Calculated properties

olivine-type Mn2SiS4 (space group Pnma, No. 62) by r2SCAN → absorption length at 30.4 nm (TDDFT) 94.5 nm, absorption length at 58.4 nm (TDDFT) 16.4 nm, reflectivity at 30.4 nm (TDDFT) 0.22 %, reflectivity at 58.4 nm (TDDFT) 11.1 %